Simulation summary

MACE-MPA-0 (machine-learned potential) gives Hf2LaNaO6 in P4/mmm an atomic volume of 14 Å^3/atom. optB88-vdW gives tin monocarbide (SnC) in P6_3mc (uniaxial [11-20] strain of +0.8%) a calculated bandgap of 1.1 eV. r2SCAN+rVV10 gives CuGeF4 in C2/c (at 3 GPa) a maximum atom-resolved spin moment of 0.760 Bohr magnetons. HSE06 gives WVO5 in Cm a total magnetic moment per atom of 0.1 Bohr magnetons per atom. PBEsol predicts that holmium polonide (HoPo) in I4/mmm has a maximum atom-resolved spin moment of 3.335 Bohr magnetons. HSE06 gives Pd4In3 in R-3 (+1.5% uniaxial strain along [1-100]) a DOS near EF (about ±0.4 eV) of 0.291 states/eV per atom, an E_strained − E_unstrained of 0.771 meV atom⁻¹ and a uniaxial stress (tension positive) of 1.065 GPa. vdW-DF-cx gives C5FeO5 in C2/c (ε_biax = -2% in the (001) plane) a calculated bandgap of 3.7 eV. PBEsol predicts that Pd5PbP in P4/mmm has a bulk modulus B0 of 169 GPa. TPSS predicts that ordered FeAl1.5Ga0.5 in C2 has a calculated bandgap of 0.2 eV. r2SCAN gives Cd4SeSTe2 in I-4 an effective mass of electrons of 0.10 m_0. HSE06+D3(BJ) gives C26H18Se2 in P-1 (at 2 GPa) (remark: doubtful: the cell isn't fully relaxed) a calculated smallest direct gap of 2.562 eV and a hole eff. mass (directional harmonic avg.) of 2.737 m_0. r2SCAN gives Al4Cu5Pt in P3m1 a mass density of 7.625 g/cm³, a mean nearest-neighbor separation of 2.568 angstrom, a cell length a of 2.719 angstrom, a unit-cell parameter c of 21.12 angstrom and an average of the 12 shortest interatomic distances from the Pt site of 2.696 angstrom. MS-B86bl predicts that ordered Rh5Sn0.5Ge2.5 in Pm has a DOS near EF (about ±0.4 eV) of 0.521 states/eV per atom. MACE-MPA-0+D3(BJ) (machine-learned potential) gives In4ZnMgO8 in Amm2 an atomic volume of 12 Å^3/atom. HSE06+D3 gives SbAlCl6 in C2/m a calculated smallest direct gap of 4.609 eV and a hole eff. mass (directional harmonic avg.) of 2.384 m_0. HLE16 gives Cd2CaS3 in C2/m (in the unit cell of CaMg2S3) a calculated bandgap of 2.8 eV.